## As3N5 [C2/c, #15]
PBEsol results
hole conductivity effective mass (directional harmonic mean): 0.967 m₀
G_VRH: 43.98 GPa
Young's modulus (Voigt–Reuss–Hill average): 112.7 GPa
νH: 0.281
longitudinal sound speed in the polycrystalline material: 6.039 km s⁻¹

## Sr2P2O2Se3 [C2/m]
PBEsol results
hole conductivity effective mass (directional harmonic mean): 0.246 m₀

## TiMg6O8 [Fm-3m, #225], uniaxial strain ε = +1% along [001]
PBEsol results
hole conductivity effective mass (directional harmonic mean): 1.932 m₀
strain-induced change in total energy: 0.613 meV/atom
uniaxial tensile stress (negative in compression): 1.935 GPa

## C8H10N2 [P21/c], at 6 GPa
non-SCC DFTB+LJ (tight binding) results
hole conductivity effective mass (directional harmonic mean): 2.616 m₀

## AgRb2Br7 [I4/mmm, #139]
r2SCAN results
remark: doubtful
hole conductivity effective mass (directional harmonic mean): 0.398 m₀

## Cs2TeCl2Br4 [I4/mmm, #139]
HLE16 results
hole conductivity effective mass (directional harmonic mean): 2.583 m₀

## TiCu2BaS4 [I222, #23], at 1.5 GPa
r2SCAN results
hole conductivity effective mass (directional harmonic mean): 0.489 m₀

## Cd2SO4 [P2/c]
r2SCAN+D3(BJ) results
hole conductivity effective mass (directional harmonic mean): 0.545 m₀

## Bi4Cu3La3 [I-43d, #220]
EV93 results
remark: doubtful: the gap is so narrow that the bands may be inverted
hole conductivity effective mass (directional harmonic mean): 0.446 m₀

## C6H7NO3 [P21/m]
HLE17 results
remark: doubtful
hole conductivity effective mass (directional harmonic mean): 3.301 m₀

## Cs4Rb4ZnHgBi4 [C2/m]
PBEsol results
remark: doubtful
hole conductivity effective mass (directional harmonic mean): 1.084 m₀

## CuC2N3 [Cmcm, #63]
HSE06+D3(BJ) results
remark: doubtful
hole conductivity effective mass (directional harmonic mean): 1.047 m₀

## C10H4Cl5NO2S [P-1], -3% uniaxial strain along [001]
HSE06+D3(BJ) results
remark: doubtful
hole conductivity effective mass (directional harmonic mean): 4.007 m₀

## ordered In0.125Ga0.625Al0.25As [C2, #5]
GLLB-SC results
hole conductivity effective mass (directional harmonic mean): 0.150 m₀

## Ga2ZnO4 [Cmcm, #63]
r2SCAN results
hole conductivity effective mass (directional harmonic mean): 1.413 m₀
median ħω of optical transitions: 9.878 eV

## C6H14S5 [C2, #5], at 3 GPa
rVV10 results
hole conductivity effective mass (directional harmonic mean): 1.364 m₀

## Sr2SnTe3 [P-3m1]
r2SCAN results
hole conductivity effective mass (directional harmonic mean): 0.524 m₀
G_VRH: 22.84 GPa
Young's modulus (Voigt–Reuss–Hill average): 56.91 GPa
single-crystal elastic constant C11: 65.12 GPa
single-crystal elastic constant C12: 17.91 GPa

## orthorhombic InS
r2SCAN results
hole conductivity effective mass (directional harmonic mean): 0.530 m₀
G_VRH: 20.04 GPa
Young's modulus (Voigt–Reuss–Hill average): 48.86 GPa
νH: 0.219
longitudinal sound speed in the polycrystalline material: 3.353 km s⁻¹

## InCsAs [C2/m, #12]
PBEsol results
remark: doubtful
hole conductivity effective mass (directional harmonic mean): 1.308 m₀

## C4H4I2HgN2 [C2/c, #15]
MS-PBEl results
remark: doubtful
hole conductivity effective mass (directional harmonic mean): 0.912 m₀

## BiCa5PO2 [Cm, #8]
LDA results
hole conductivity effective mass (directional harmonic mean): 0.547 m₀

## SnCdBeGeP4 [I-4, #82]
r2SCAN results
hole conductivity effective mass (directional harmonic mean): 0.224 m₀

## KLiNb2S6 [R3], +3% biaxial strain in the (10-10) plane
GLLB-SC results
hole conductivity effective mass (directional harmonic mean): 0.849 m₀

## LaCa2AsO6 [P21/c, #14]
PBEsol results
hole conductivity effective mass (directional harmonic mean): 1.866 m₀